Calculated properties

BaAu2 (#191) (crystal structure from r2SCAN) was studied in PBEsol + Boltzmann transport with a constant mean free path (remark: the same calculation in r2SCAN missed its lab check), where its ordinary low-field Hall coefficient RH for B ∥ a at 295 K (negative for electrons) equals -8.46 ×10⁻¹⁰ m³/C, its low-field ordinary Hall coefficient RH at 295 K for B ∥ c equals -4.96 ×10⁻¹⁰ m³/C and its direction-averaged ordinary low-field Hall coefficient RH at 295 K (negative for electrons) equals -7.29 ×10⁻¹⁰ m³/C.